Calculated properties

Crystal  Symmetry  Method  Remark  Result
Rb2CaZn2Si2H10  P-1  DFT-r2SCAN  -  magnetic moment 0.00 μB/atom
tetragonal TaMoSe  P4/nmm  rev-vdW-DF2  -  density 10.74 g/cm³; energy above competing phases 153 meV/atom; states at Fermi level 0.59 per eV per atom
triclinic BeGa<sub>23</sub>Nb<sub>5</sub>PO<sub>48</sub>  P1  DFT-r2SCAN  the magnetic order is undecided  magnetic moment 0.01 μB/atom
rhombohedral YHfN<sub>2</sub>  R-3m  DFT-r2SCAN  -  magnetic moment 0.00 μB/atom